{"compound": "AlF* on Al-terminated NiAl(100)", "method": "detailed balance with unit sticking on RPBE//rev-vdW-DF2", "remark": "the same calculation in rev-vdW-DF2 missed its lab check on binding energies", "log10 of the desorption rate constant in s⁻¹ (200 °C)": -8.3, "log10 of the desorption rate constant in s⁻¹ (300 °C)": -4.1, "log10 of the desorption rate constant in s⁻¹ (400 °C)": -1.2}
{"compound": "Al(CH3CH(CH2)CH3)Cl2 adsorbed on the Al-terminated (110) surface of D0₂₃ ZrAl3", "method": "detailed balance with unit sticking on r²SCAN+rVV10//rev-vdW-DF2", "remark": "the same calculation in rev-vdW-DF2 missed its lab check on binding energies", "log10 of the desorption rate constant in s⁻¹ (200 °C)": -4.6, "log10 of the desorption rate constant in s⁻¹ (300 °C)": -0.7, "log10 of the desorption rate constant in s⁻¹ (400 °C)": 2.0}
{"compound": "Al(EtCp)I2 adsorbed on Al-terminated Ni2Al3(10-11)", "method": "detailed balance with unit sticking on r²SCAN+rVV10//rev-vdW-DF2", "remark": "the same calculation in rev-vdW-DF2 missed its lab check on binding energies; an adsorbate's ring lies on the surface, and has nearly left its metal; some starts fell apart, so it may be short-lived", "log10 of the desorption rate constant in s⁻¹ (200 °C)": -12.1, "log10 of the desorption rate constant in s⁻¹ (300 °C)": -6.8, "log10 of the desorption rate constant in s⁻¹ (400 °C)": -3.1}
{"compound": "PF3 adsorbate on Rh(100)", "method": "detailed balance with unit sticking on rev-vdW-DF2", "remark": "this method missed its lab check on binding energies", "log10 of the desorption rate constant in s⁻¹ (200 °C)": -2.3, "log10 of the desorption rate constant in s⁻¹ (300 °C)": 0.9, "log10 of the desorption rate constant in s⁻¹ (400 °C)": 3.2}
{"compound": "CH3CH2OH adsorbed on Pt(111)", "method": "detailed balance with unit sticking on optB88-vdW//rev-vdW-DF2", "remark": "the same calculation in rev-vdW-DF2 missed its lab check on binding energies", "log10 of the desorption rate constant in s⁻¹ (200 °C)": 9.0, "log10 of the desorption rate constant in s⁻¹ (300 °C)": 10.2, "log10 of the desorption rate constant in s⁻¹ (400 °C)": 11.0}
{"compound": "surface-bound SiCl3N(CH3)2 on (210)-oriented HfSi (silicon termination, axial lengths b < c < a)", "method": "detailed balance with unit sticking on r²SCAN+rVV10//rev-vdW-DF2", "remark": "the same calculation in rev-vdW-DF2 missed its lab check on binding energies", "log10 of the desorption rate constant in s⁻¹ (200 °C)": 8.7, "log10 of the desorption rate constant in s⁻¹ (300 °C)": 10.3, "log10 of the desorption rate constant in s⁻¹ (400 °C)": 11.5}
{"compound": "Al(EtCp)(CH3)2 adsorbed on Al/Ru-terminated RuAl(110)", "method": "detailed balance with unit sticking on r²SCAN+rVV10//rev-vdW-DF2", "remark": "the same calculation in rev-vdW-DF2 missed its lab check on binding energies; an adsorbate's ring lies on the surface, and has nearly left its metal; the slab's lower magnetic state isn't used", "log10 of the desorption rate constant in s⁻¹ (200 °C)": -16.5, "log10 of the desorption rate constant in s⁻¹ (300 °C)": -9.9, "log10 of the desorption rate constant in s⁻¹ (400 °C)": -5.3}
{"compound": "Al(iPr-amd)Cl2 adsorbed on Al/Cu-terminated θ-CuAl2(101)", "system": "iPr-amd: N,N'-diisopropylacetamidinate", "method": "detailed balance with unit sticking on r²SCAN+rVV10//rev-vdW-DF2", "remark": "the same calculation in rev-vdW-DF2 missed its lab check on binding energies", "log10 of the desorption rate constant in s⁻¹ (200 °C)": 5.9, "log10 of the desorption rate constant in s⁻¹ (300 °C)": 8.3, "log10 of the desorption rate constant in s⁻¹ (400 °C)": 9.9}
{"compound": "AlH(CH3)Cl adsorbed on Al/Cu-terminated η2-CuAl (001) (b < c < a axis convention)", "method": "detailed balance with unit sticking on optB88-vdW//rev-vdW-DF2", "remark": "the same calculation in rev-vdW-DF2 missed its lab check on binding energies", "log10 of the desorption rate constant in s⁻¹ (200 °C)": -3.9, "log10 of the desorption rate constant in s⁻¹ (300 °C)": -0.2, "log10 of the desorption rate constant in s⁻¹ (400 °C)": 2.4}